| formula | symmetry | case | functional | result | observed |
|---|---|---|---|---|---|
| Ca₄PtGa₃ | No. 25 | neutral V_Ca | r2SCAN | change of the net moment by a vacancy 0.00 μB | - |
| LiLa₂ReO₆ | No. 14 | - | r²SCAN+rVV10 | elongation of the equilibrium shape 1.019; flatness of the equilibrium shape 1.05; share of the equilibrium shape on its main form of face 22 %; mean surface energy of the equilibrium shape 1.18 J/m²; formation energy of a 5 nm particle -2.795 eV per atom; sphericity of the equilibrium shape 0.94 | - |
| Sc₂CoGa₈ | No. 123 | - | r2SCAN | net magnetic moment 0.00 μB per atom | - |
| K₂Ni₁₂As₇ | No. 174 | (10-10) surface | RPBE | adsorption energy of CO by RPBE -1.49 eV | - |
| Li₂Zn₃Ge₆O₁₆ | No. 4 | - | r2SCAN | formation energy -1.87 eV per atom | - |
| Ag₂HfTe₃ | No. 12 | - | HSE06 | computed band gap 1.05 eV | - |
| zabuyelite (Li₂CO₃) | No. 15 | - | r²SCAN+rVV10 | density 2.16 g/cm³; energy above competing phases -236 meV/atom; cohesive energy 5.28 eV/atom | density 2.111 g/cm³ (298 K) |
| pyrochlore Mn₂Sb₂O₇ | - | - | r2SCAN | density 5.91 g/cm³; energy above competing phases 83 meV/atom; cohesive energy 4.54 eV/atom | - |
| ScZr₂In | No. 139 | - | r2SCAN | surface energy of the lowest termination of the easiest face 0.98 J/m²; work function of the lowest termination of the easiest face 3.55 eV | - |
| MnCo₅Ga₂ | No. 123 | - | r2SCAN | volume 11.5 Å³ per atom | - |
| Ba₈Sr₇RuO₂(O₂)₁₅ | No. 1 | - | r2SCAN | bulk modulus 70 GPa | - |
| Sr₇W₄O₁₉ | No. 12 | - | r2SCAN | density 6.91 g/cm³; energy above competing phases 4 meV/atom; cohesive energy 6.23 eV/atom | - |